Calculated properties

* zinc vanadium oxide Zn2V4O9 [P-1, no. 2]: r2SCAN+U stiffness coefficient c11 343 GPa, stiffness coefficient c12 169 GPa, stiffness coefficient c13 143 GPa, stiffness coefficient c22 305 GPa, stiffness coefficient c23 133 GPa, stiffness coefficient c33 304 GPa
* palladium scandium sulfide Pd3ScS4 [Pm-3n, no. 223]: r2SCAN meta-GGA avg. Bader vol. (Pd) 17.6 Å3, avg. Bader vol. (Sc) 11.5 Å3, avg. Bader vol. (S) 19.8 Å3